rev-vdW-DF2 gives the band of the torsion of OH bonded to Si (one mode per cell) at the reacting site after the step O-SiMe3* + HfCl4 → O-HfCl3* + SiMe3Cl (earlier: SiMe3(NMe2) binds at O-H and loses NMe2 as HNMe2) on (101) surface of α-cristobalite SiO$_{2}$ with 4.9 Q³ silanols/nm² (slab model with a cell area of 1.6 nm²) (remark: not checked against measurements; the product may have lower forms) an I$_{IR}$ per cell (E ⊥ surface) of 2.9 km/mol.
DFT-HSE06 gives C$_\text{O}$-Ga$_\text{Al}$ in alpha-Al$_{2}$O$_{3}$ [R$\bar{3}$c, No. 167] (charge +1, spin 1/2, about C1 symmetry, nucleus: O with 4 Al at 1.85 to 2.17 Å, 2.5 Å from the atom with the most spin) (remark: this charge is never the stable one) a principal component of A(¹⁷O) with the smallest absolute value of -18.0 MHz, a ¹⁷O HFC principal value A$_{ii}$ (second largest in magnitude) of -18.1 MHz, a largest-magnitude principal value of the ¹⁷O hyperfine tensor of -47.3 MHz and a core contribution to the ¹⁷O Fermi contact term of 7.50 MHz.
DFT-HSE06 gives N on O's site next to Nb on Hf's site in monoclinic HfO2 [P21/c] (charge +1, spin 1/2, on the O site with 3 Hf at a mean 2.08 Å, about C1 symmetry, nucleus: O with 1 Nb at 1.92 Å and 2 Hf at 2.15 to 2.23 Å, 2.65 Å from the atom with the most spin) (remark: this charge is never the stable one) a principal component of A(¹⁷O) with the smallest absolute value of -3.54 MHz, a ¹⁷O HFC principal value A$_{ii}$ (second largest in magnitude) of -4.37 MHz, a largest-magnitude principal value of the ¹⁷O hyperfine tensor of -38.8 MHz and a core contribution to the ¹⁷O Fermi contact term of 9.83 MHz.
r2SCAN+rVV10//rev-vdW-DF2 predicts that (CH3)3CNH2 adsorbed on Mo(110) precovered with 3.6 N(CH3)2 per nm² (1.12 nm² cell) (remark: the same calculation in rev-vdW-DF2 missed its lab check on clean surfaces; the layer rearranges into a higher form than its reference, and a lower one may exist) has an energy of adsorption (negative = exothermic) of -0.31 eV and a shift in adsorption energy vs. the clean surface (positive if weaker) of 1.18 eV.
TASK on r2SCAN geometries predicts that BP:Ge (F-43m, [Ge] = 1.3×10²¹ cm⁻³, 3.12% of the P sublattice) (periodic charge-neutral doping, pristine r2SCAN lattice constants, SOC not included) (remark: the same calculation in HSE06 missed its lab check) has a theoretical hole-induced band gap change in the pristine host (jellium model, equal carrier density) of 0.020 eV, a m*$_{opt}$ (undoped host + jellium, same hole concentration) of 0.374 m_e and an unscreened plasmon energy of the undoped host at matched hole density in a homogeneous neutralizing background of 2.22 eV.
ωB97M-V/SMD//B3LYP-D4 gives aqueous-phase rupture of the Ge–Si linkage in GeH$_{2}$(OH)-SiH$_{3}$, a cluster mimicking SiGe, by OH⁻ in the presence of N(CH$_{3}$)$_{4}$⁺ (3 extra explicit H2O, [preassociated etchant] = 1 M, associative mechanism) (remark: this method missed its lab check; ωB97M-V's barriers for Ge and SiGe are far above those from measured etch rates) an activation free energy at 25 °C (largest rise from the reactants or any earlier minimum) of 82.8 kJ mol⁻¹ and a log₁₀(k$_{TST}$/s⁻¹) per bond (25 °C, [preassociated etchant] = 1 M) of -1.7.
rev-vdW-DF2 predicts that Ru(tmm)(CO)3 adsorbed on Ru(10-15) precovered with 8.9 CO per nm² (1.69 nm² cell, tmm: trimethylenemethane) (remark: this method missed its lab check on clean surfaces; an adsorbed state may be short-lived) has an energy of adsorption (negative = exothermic) of -2.74 eV.
DD-r2SCAN gives Ge$_\text{Si}$-Si$_\text{i}$ in Si-I (spin-polarized, total moment 1 μB at charge state +1 and 0 μB at charge state 0, not the lowest-energy structure but a metastable one at charge state +1) (remark: it has rearranged away from the named sites; one charge is never the lowest (negative U)) a (+1/0) charge transition level above the VBM of 0.33 eV and a (+1/0) charge transition level below the CBM of 0.81 eV.
B3LYP-D4/C-PCM with no outer waters gives aqueous [TiF2(OH)3(H2O)]²⁻ (octahedral, doublet) a highest vibrational wavenumber in the harmonic approximation of 3842 cm^-1.
harmonic transition-state theory on rev-vdW-DF2 predicts that the reaction Ir(EtCp)(cod)* → Ir(cyclo[C(CHCH3)CHCHCHCH])(cod)* + H* on Ir(211) precovered with 7.7 O per nm² (1.82 nm² cell, cod: 1,5-cyclooctadiene) (remark: this method missed its lab check on clean surfaces' barriers; may be too fast, as any rise to the separated fragments isn't counted) has a log10 of the rate constant of the forward reaction in s⁻¹ at 200 °C of 0.7, a log10 of the rate constant of the forward reaction in s⁻¹ at 300 °C of 2.8 and a log10 of the rate constant of the forward reaction in s⁻¹ at 400 °C of 4.3.